1. the gas-phase dissociative electron attachment e⁻ + TaCl(OH) → Ta(OH) + Cl⁻: B2GP-PLYP-D3(BJ)//ωB97X-D3(BJ) (remark: not checked against measurements; a ground state's spin is unsure; spin-contaminated) thermochemical threshold energy at 0 K 1.74 eV